[r2SCAN meta-GGA] RaCa6O(PO4)4 (space group R-3m, No. 166): density = 3.90 g/cm³, cohesive energy = 5.85 eV/atom